DFT results

When a pair of neutral Ta and Bi atoms in vacuum (lowest state found, classical two-body scattering using the repulsive portion of V(R), COM collision energy) is calculated with scalar-relativistic PBE0 (remark: not checked against measurements), the σMT(E = 100 eV) is 6.08 Å², the σMT(E = 300 eV) is 3.95 Å², the σMT(E = 1000 eV) is 2.30 Å² and the σMT(E = 3000 eV) is 1.34 Å².
When an isolated pair of neutral K and Br atoms (lowest electronic state found, classical scattering by the repulsive part of the potential, by centre-of-mass energy) is calculated with scalar-relativistic MP2 (remark: not checked against measurements), the σMT(E = 100 eV) is 4.24 Å², the σMT(E = 300 eV) is 2.45 Å² and the σMT(E = 1000 eV) is 1.17 Å².
When a pair of neutral Ge and Rh atoms in vacuum (lowest state found, classical two-body scattering using the repulsive portion of V(R), COM collision energy) is calculated with scalar-relativistic LDA (remark: not checked against measurements), the σMT(E = 100 eV) is 4.24 Å², the σMT(E = 300 eV) is 2.76 Å², the σMT(E = 1000 eV) is 1.50 Å² and the σMT(E = 3000 eV) is 0.808 Å².
When a pair of neutral Al and Tl atoms in vacuum (lowest state found, classical two-body scattering using the repulsive portion of V(R), COM collision energy) is calculated with scalar-relativistic ωB97M-V (remark: not checked against measurements), the σMT(E = 100 eV) is 4.14 Å², the σMT(E = 300 eV) is 2.55 Å², the σMT(E = 1000 eV) is 1.32 Å² and the σMT(E = 3000 eV) is 0.659 Å².
We ran scalar-relativistic r2SCAN on a pair of neutral Fe and Os atoms in vacuum (lowest state found, classical two-body scattering using the repulsive portion of V(R), COM collision energy) (remark: not checked against measurements) and found that its σMT(E = 100 eV) is 3.92 Å², its σMT(E = 300 eV) is 2.63 Å², its σMT(E = 1000 eV) is 1.55 Å² and its σMT(E = 3000 eV) is 0.869 Å².
We ran scalar-relativistic LDA on a pair of neutral Al and Cd atoms in vacuum (lowest state found, classical two-body scattering using the repulsive portion of V(R), COM collision energy) (remark: not checked against measurements) and found that its σMT(E = 100 eV) is 3.70 Å², its σMT(E = 300 eV) is 2.27 Å², its σMT(E = 1000 eV) is 1.13 Å² and its σMT(E = 3000 eV) is 0.541 Å².
When a pair of neutral F and Cd atoms in vacuum (lowest state found, classical two-body scattering using the repulsive portion of V(R), COM collision energy) is calculated with scalar-relativistic ωB97M-V (remark: not checked against measurements), the σMT(E = 100 eV) is 3.12 Å², the σMT(E = 300 eV) is 1.83 Å², the σMT(E = 1000 eV) is 0.917 Å² and the σMT(E = 3000 eV) is 0.426 Å².
When a pair of neutral H and Rb atoms in vacuum (lowest state found, classical two-body scattering using the repulsive portion of V(R), COM collision energy) is calculated with scalar-relativistic CCSD(T) (remark: not checked against measurements; less sure, as one determinant describes the pair poorly), the σMT(E = 100 eV) is 1.08 Å², the σMT(E = 300 eV) is 0.457 Å², the σMT(E = 1000 eV) is 0.151 Å² and the σMT(E = 3000 eV) is 0.0479 Å².
We ran scalar-relativistic ωB97M-V on an isolated pair of neutral Si and Tl atoms (lowest electronic state found, classical scattering by the repulsive part of the potential, by centre-of-mass energy) (remark: not checked against measurements) and found that its σMT(E = 100 eV) is 4.17 Å², its σMT(E = 300 eV) is 2.59 Å², its σMT(E = 1000 eV) is 1.37 Å² and its σMT(E = 3000 eV) is 0.688 Å².
We ran scalar-relativistic PBE0 on a pair of neutral Mo and Rh atoms in vacuum (lowest state found, classical two-body scattering using the repulsive portion of V(R), COM collision energy) (remark: not checked against measurements) and found that its σMT(E = 100 eV) is 4.44 Å², its σMT(E = 300 eV) is 3.00 Å², its σMT(E = 1000 eV) is 1.78 Å² and its σMT(E = 3000 eV) is 0.955 Å².
When a pair of neutral Br and Sn atoms in vacuum (lowest state found, classical two-body scattering using the repulsive portion of V(R), COM collision energy) is calculated with scalar-relativistic CCSD(T) (remark: not checked against measurements), the σMT(E = 100 eV) is 4.99 Å², the σMT(E = 300 eV) is 3.13 Å², the σMT(E = 1000 eV) is 1.76 Å² and the σMT(E = 3000 eV) is 0.914 Å².
When a pair of neutral N and Ba atoms in vacuum (lowest state found, classical two-body scattering using the repulsive portion of V(R), COM collision energy) is calculated with scalar-relativistic MP2 (remark: not checked against measurements), the σMT(E = 100 eV) is 3.09 Å², the σMT(E = 300 eV) is 1.84 Å² and the σMT(E = 1000 eV) is 0.875 Å².
We ran scalar-relativistic Hartree-Fock on a pair of neutral Pd and Sb atoms in vacuum (lowest state found, classical two-body scattering using the repulsive portion of V(R), COM collision energy) (remark: not checked against measurements) and found that its σMT(E = 100 eV) is 5.39 Å², its σMT(E = 300 eV) is 3.53 Å², its σMT(E = 1000 eV) is 1.97 Å² and its σMT(E = 3000 eV) is 1.08 Å².
When a pair of neutral Ni and Y atoms in vacuum (lowest state found, classical two-body scattering using the repulsive portion of V(R), COM collision energy) is calculated with scalar-relativistic MP2 (remark: not checked against measurements; less sure, as one determinant describes the pair poorly; far from CCSD(T), as second order isn't enough), the σMT(E = 100 eV) is 3.64 Å², the σMT(E = 300 eV) is 2.36 Å², the σMT(E = 1000 eV) is 1.36 Å² and the σMT(E = 3000 eV) is 0.714 Å².
When a pair of neutral Co and Xe atoms in vacuum (lowest state found, classical two-body scattering using the repulsive portion of V(R), COM collision energy) is calculated with scalar-relativistic r2SCAN (remark: not checked against measurements), the σMT(E = 100 eV) is 4.39 Å², the σMT(E = 300 eV) is 2.78 Å², the σMT(E = 1000 eV) is 1.53 Å² and the σMT(E = 3000 eV) is 0.810 Å².
We ran scalar-relativistic PBE0 on a pair of neutral Kr and Cd atoms in vacuum (lowest state found, classical two-body scattering using the repulsive portion of V(R), COM collision energy) (remark: not checked against measurements) and found that its σMT(E = 100 eV) is 4.93 Å², its σMT(E = 300 eV) is 3.09 Å², its σMT(E = 1000 eV) is 1.74 Å² and its σMT(E = 3000 eV) is 0.907 Å².